Within DFT (r2SCAN), Pd3S2 (R32) is found to have a formation energy of -0.28 eV per atom.